Computed values

- NbSe2F2 (space group #12): vdW-DF-cx theoretical band gap of a free layer 1.06 eV
- Zr3Te4I4 (space group #156): r2SCAN+D4 theoretical band gap of a free layer 0.92 eV